| compound | space group | case | method | E_surf [J/m^2] |
|---|---|---|---|---|
| Pb3MoO6 | P21/m | (001) surface | DFT-r2SCAN | 0.26 |